DFT results

Calculations on Pt at the fcc Ir Σ5 (210)[001] symmetric tilt GB (substitutional at the most open Ir site, one solute per 0.83 nm²) with r2SCAN meta-GGA (remark: this method missed its lab check) yield a segregation energy relative to a substitutional site in bulk Ir (negative = favorable segregation) of -0.50 eV.